Computed values

Compound  Symmetry  Method  Result
C₁₀H₄N₂S₂  P-1, triclinic  r2SCAN+rVV10  calculated smallest valence-to-conduction band separation at the same k-point 2.19 eV
As₂HfSr  R-3m, rhombohedral  r2SCAN  real part of the dielectric constant at a wavelength of 633 nm 4.5; ε2 at 633 nm 15